Computed values

1. O6RuSr2Ti (space group P4/mmm, No. 123), uniaxially strained by +1.5% along [100]: PBE density of states within about 0.2 eV of the Fermi energy 0.378 states/eV per atom, strain energy 1.778 meV atom⁻¹, uniaxial normal stress (compression negative) 3.373 GPa
2. HfPtS4 (space group P3m1, No. 156), at the lattice parameters of HfSnS4: GW (G₀W₀@PBE) calculated energy band gap 2.04 eV